Calculated properties

AgCaGe in P$\bar{6}$2m, No. 189, indium incorporated on the silver sublattice, 11.1% In | DFT (r2SCAN) | DOS within ~0.4 eV of E$_F$ 0.459 states/eV per atom